Computed values

Zr2PtNi in Amm2, biaxially strained by +1.5% in the (001) plane
functional: PET-OMAD-S (machine-learned potential)
energy relative to the unstrained cell: 4.214 meV/atom
mean in-plane stress, positive in tension: 2.433 GPa

21R-SiC in R3m, -2% uniaxial strain along [1-100]
functional: PBE
calculated smallest direct gap: 2.900 eV
expt.: unstrained SiC (3C, F-43m): smallest direct gap = 6.0 eV (298 K)

geversite (platinum diantimonide), biaxially strained by +2% in the (001) plane
functional: PET-OMat-S (machine-learned potential)
energy relative to the unstrained cell: 11.42 meV/atom
mean in-plane stress, positive in tension: 3.724 GPa

chromium dihydride in Fm-3m
functional: PBE
remark: not the ground state
formation energy: 0.07 eV per atom

thallium indium disulfide-III in P63/mmc, +2% (11-20) biaxial strain, out-of-plane dimension fixed
functional: PBEsol
remark: without LO-TO splitting
highest zone-center phonon: 272 cm⁻¹

ordered W0.5Mo0.5Zn6 in R-3m, biaxially strained by -3% in the (0001) plane
functional: PBEsol
largest spin moment on one atom: 0.000 μB

Ga3PAs2 in P63mc, biaxially strained by -0.8% in the (10-10) plane
functional: HSE06@PBE
calculated smallest direct gap: 1.450 eV

YScBi2O6 in R3
functional: MACE-MPA-0 (machine-learned potential)
bulk modulus: 127 GPa